Computed values

crystal & symmetry & case & functional & remark & ordinary Hall coefficient R$_{0}$ at 295 K in a weak field parallel to a (negative for electron-like carriers) [×10⁻¹⁰ m³/C] & low-field Hall coefficient R$_{0}$ for H ∥ b at T = 295 K [×10⁻¹⁰ m³/C] & 295 K low-field ordinary Hall coefficient (B along c, electrons negative, holes positive) [×10⁻¹⁰ m³/C] & orientationally averaged weak-field ordinary Hall coefficient at 295 K [×10⁻¹⁰ m³/C] \\
\hline
Ba$_{2}$MgIr$_{4}$Ge$_{4}$ & Cmcm, No. 63 & r2SCAN structure, axes b < a < c & LAK + Boltzmann transport with a constant relaxation time & the same calculation in r2SCAN missed its lab check on Hall coefficients for a constant mean free path; a component's sign depends on the scattering that is assumed; so anisotropic that a polycrystal's value can lie far from the mean & 0.701 & -3.10 & 9.31 & 2.31 \\